Simulation summary

Ge44S18Se14Te24 glass
functional: r2SCAN with HSE06's shift
remark: a learned potential made the glass
refractive index at 1550 nm: 3.550